compound	space group	case	method	result
Hg2MoWO8	C2	-	PBEsol	V/N 13.6 Å³/atom
BeOsGe	I4mm	-	TM	average electron effective mass 0.48 m_0
BaSr₃Si₈	R32	-	r2SCAN	S-wave velocity of the polycrystalline material 3.193 km s⁻¹; Debye temperature from elastic constants 366.5 K
Ca₂TaNbO₇	Cm	-	r2SCAN	average nearest-neighbor distance around Nb (CN = 4) 1.874 Å; average nearest-neighbor distance around Ta (CN = 4) 1.880 Å
Rb2CaCl2I2	I4/mmm	+2% biaxial strain in the (001) plane, other dimensions held	LDA	elastic strain energy 5.141 meV per atom; average of the two in-plane principal stresses (tension taken as positive) 1.110 GPa
TiNbGaAl	Pmmm	-	PET-OMat-S (machine-learned potential)	bulk modulus B_0 132 GPa
BeCdSeTe	Pmm2	under biaxial strain of +1.5% in the (100) plane	PBEsol	lowest ω_opt(Γ) (< 0 if imaginary) 65.06 cm⁻¹
ZnBr₃	C2	-	PBEsol	V/N 32.7 Å³/atom